Calculated properties

L12 Al3Sc(111) / 4 atomic planes of Mo2N (fcc metal with ordered N in half of its octahedral holes)(001) / L12 Al3Sc(111) junction, listed from the bottom up, matched at 3:5:3 surface cells, strained by up to 2.6%, close-packed rows parallel, the two leads twinned by r2SCAN + Landauer transport (remark: this method missed its lab check on sharp joins of pure metals; an idealized interface) → specific resistance 4.67 fΩ m², mean electron reflection probability 71.7 %, Landauer conductance per area 0.1534 ×10¹⁵ S/m²
rock-salt TaN(111)–fcc Cu(111) boundary where TaN ends in a plane of N atoms, bottom-up sequence, lattice matching 9:13 (surface cells), largest strain 1.2%, in-plane rotation of close-packed rows 14° per successive crystal by r2SCAN + Landauer transport (remark: this method missed its lab check on sharp joins of pure metals; an idealized interface; a form of nearly equal energy has another resistance; a layer is distorted or partly rebuilt) → specific resistance 3.83 fΩ m², mean electron reflection probability (incident from the upper Cu) 80.3 %, Landauer conductance per area 0.2185 ×10¹⁵ S/m²
Ir2Si-terminated MnP-type IrSi(101) / 7.3 O atoms per nm² / Ir2Si-terminated MnP-type IrSi(101) junction, bottom-to-top order, close-packed directions parallel, both leads aligned by r2SCAN + Landauer transport (remark: this method missed its lab check on sharp joins of pure metals; an idealized interface; may not be converged; a lower structure may exist) → specific resistance 12.0 fΩ m², mean electron reflection probability 74.7 %, Landauer conductance per area 0.06209 ×10¹⁵ S/m²
Σ19 (331) twin boundary in B20 CoSi by r2SCAN + Landauer transport (remark: this method missed its lab check on pure metals' clean boundaries; sensitive to the cell, as the crystal has few channels; may not be converged) → specific resistance 58.1 fΩ m², mean electron reflection probability 79.5 %, Landauer conductance per area 0.01367 ×10¹⁵ S/m²